Computed values

Compound & System & Theory & Remark & Nuclear quadrupole coupling constant C_Q of ¹⁷O [MHz] & η (EFG) \\
\hline
low-density amorphous InGaZnO$_4$ (5.53 g/cm³) & O atom (bonded to 2 Ga and 1 Zn; 3.29 Å from the defect) at interstitial H (charge -1; as a hydroxyl; nearest metals Zn at 2.3 Å, Zn at 2.4 Å, Ga at 3.0 Å, In at 3.0 Å and Zn at 3.0 Å) & r2SCAN & such values missed their lab check; a learned potential made the glass; metals trap two of the electrons, and in HSE06 such forms are almost never as stable as charge +1; includes a lasting rearrangement of the glass & 5.66 & 0.26 \\